With r²SCAN+rVV10, we obtain for an isolated Mo adatom on Cu(100) with 25% Si in the top layer (remark: this method missed its lab check on metal adatoms; the adatom is metastable, as it's lower once it enters or rearranges the surface; functionals disagree on its spin; the added element's arrangement is assumed) an E_ad, free-atom reference (negative for exothermic adsorption) of -2.760 eV.